{"formula": "cubic F6FeLa", "sg": "No. 225", "case": "(110) in-plane biaxial strain of +1.6%, no out-of-plane cell relaxation", "xc": "DFT-r2SCAN", "lowest ω_opt(Γ) (< 0 if imaginary) [cm⁻¹]": 48.34}
{"formula": "C2CuN2S2", "sg": "P21/c", "xc": "rVV10", "net magnetization [μB/atom]": 0.14}
{"formula": "β-HfMo2O8", "sg": "No. 15", "case": "biaxial ε_∥ = +1%, (001) plane", "xc": "DFT-r2SCAN", "ε_s": 13.1}
{"formula": "orthorhombic AgBaLaS3", "sg": "No. 63", "xc": "DFT-PBEsol", "remark": "without LO-TO splitting", "ω_max(Γ) [cm⁻¹]": 270}
{"formula": "Lu2TaNbSe8", "sg": "C2", "xc": "rev-vdW-DF2", "average volume per atom [Å³/atom]": 24.1}
{"formula": "rhombohedral CGe3", "sg": "No. 166", "xc": "DFT-r2SCAN", "enthalpy of formation [eV per atom]": 0.56}
{"formula": "AgGa2SbSe2", "sg": "I-4m2", "xc": "PET-MAD-S 1.6 (machine-learned potential)", "lowest ω_opt(Γ) (< 0 if imaginary) [cm⁻¹]": 38.30, "κ_l,avg (300 K) [W/m·K]": 2.589, "lattice thermal conductivity perpendicular to the c axis at 300 K [W/m·K]": 3.227, "directionally averaged lattice thermal conductivity at 300 K without isotope scattering [W/m·K]": 2.613}
{"formula": "orthorhombic AuCuY2", "sg": "No. 38", "xc": "DFT-r2SCAN", "enthalpy of formation [eV per atom]": -0.61}